First-principles data

hcp hafnium by HSE06+D3 => Debye characteristic temperature 280 K [lab value: Debye temperature 252 K (hex)]